At the r2SCAN meta-GGA level, NdPd3S4 (Pm-3n) shows an interband contribution to ε_2 at 3 eV of 9.1 and an interband contribution to ε_2 at 5 eV of 8.2.